Task: estimate the rev-vdW-DF2 result for Zn_i^× in La2Pd3Zn6 in P31m, No. 157 (33-atom supercell, referenced to the pure elements) (remark: doubtful: it includes the strain energy of another functional's geometry).
Answer: defect formation enthalpy ΔHf 0.90 eV

Task: estimate the MACE-MPA-0 (machine-learned potential) result for RhWO5 in Pmma, No. 51.
Answer: bulk elastic modulus 234 GPa

Q: What does WC give for Cd substituting for Cu (next to 3 Ag, 3 Co and 6 Cu) in CoAg2Cu in P3m1 (16.7% Cd)?
A: The density of states within about 0.4 eV of the Fermi energy is 0.623 states/eV per atom, the DOS spin polarization near EF is -52.68 %, the total spin moment ms of the cell is 10.27 μ_B and the maximum local spin moment is 1.764 μ_B.

Task: estimate the PBEsol result for V_Pb^× in Sr3PbTe4 in Pmmm, No. 47 (supercell of 32 atoms) (remark: doubtful).
Answer: total spin moment ms of the cell 0.401 μ_B and maximum local spin moment 0.103 μ_B